First-principles data

| Compound | Space group | System | Functional | Result | lab value |
|---|---|---|---|---|---|
| chalcopyrite MgGeP2 | - | (110) surface plane, film thickness 8.2 Å | HSE06@PBE | theoretical lowest direct bandgap 1.770 eV | bulk MgGeP2 (sphalerite, F-43m): band gap = 2.0 eV |
| Sn2S3Se | R-3m | - | r²SCAN+rVV10 | theoretical band-gap energy 0.96 eV | - |
| Co4HfZrSiGe3 | Amm2 | - | DFT-PBEsol | mean bond length at the Ge site for 5-fold coordination 2.308 Å | - |
| Cu-Al compound Cu2Al3 | P-1 | neutral Vac_Cu, simulation box of 35 atoms | DFT-PBEsol | mean radial displacement of the defect's first coordination shell (positive outward) -0.018 Å; maximum host-atom displacement 0.159 Å | - |